DFT results

According to LAK on r²SCAN geometries, a Ga atom (bonded to 6 O; 2.68 Å from the defect) at interstitial H (charge +1; as a hydroxyl; nearest metals Zn at 2.2 Å, In at 2.6 Å, Ga at 2.7 Å, In at 2.8 Å and Ga at 2.9 Å) in a-InGaZnO4 (remark: such values missed their lab check; a learned potential made the glass) has a ⁷¹Ga quadrupole coupling constant (C_Q) of 18.5 MHz.
According to r²SCAN, a Ga atom (bonded to 4 O; to 5 O without the defect; 2.07 Å from the defect) at an O vacancy (charge +2; the missing O was bonded to 3 Ga; nearest metals Ga at 2.1 Å, Ga at 2.4 Å, Ga at 3.0 Å, Ga at 3.2 Å and Ga at 3.5 Å) in a-Ga2O3 (remark: such values missed their lab check; a learned potential made the glass; the structure isn't a minimum in HSE06; includes a lasting rearrangement of the glass) has a ⁷¹Ga quadrupole coupling constant (C_Q) of 24.7 MHz and an electric field gradient asymmetry parameter of 0.42.